Crystal  Case  Functional  Remark  Fermi-contact term A_iso for Si-29, atom of highest spin density, q = +1 [MHz]
near-interface V_O in a SiO2/Si3N4 stack  layer: amorphous SiO2, distance from interface 2: 1.4 Å, bonded atoms: 2 Si  HSE  one site in one model; this method missed its lab check  -1168.0